A pair made of substitutional boron on the gallium site and substitutional magnesium on the gallium site in wurtzite GaN [No. 186] (charge 0, spin 1/2, about C1 symmetry, nucleus: Ga with 4 N at 1.93 to 1.96 Å, 3.5 Å from the atom with the most spin) was studied in PBEsol on HSE06 geometries (remark: the isotropic part lacks core polarization), where its isotropic hyperfine parameter a(⁶⁹Ga) equals -16.0 MHz and its Ga-69 dipolar hyperfine constant A_dip (A∥ = A_iso + 2A_dip) equals 0.57 MHz.